Computed values

Ge substituting for Mo in amorphous Mo₂C (unweighted average over sites) was studied in RPBE on r2SCAN geometries (remark: not checked against measurements; a learned potential made the glass; sites were chosen for an easy hop of the host's atom), where its binding energy with an adjacent molybdenum vacancy, positive when binding is favorable equals 0.08 eV.